Simulation summary

At the HSE06 on r²SCAN geometries level, an O atom (bonded to 3 In and 1 Zn; 3.93 Å from the defect) at an O vacancy (charge +2; the missing O was bonded to 1 In and 3 Zn; nearest metals Zn at 2.0 Å, Zn at 2.0 Å, Zn at 2.3 Å, In at 2.7 Å and In at 3.3 Å) in a-In-Zn-O (cation ratio In:Zn = 2:1) (remark: such values missed their lab check; a learned potential made the glass) shows a ¹⁷O quadrupole coupling C_Q (eQV_zz/h) of -3.03 MHz.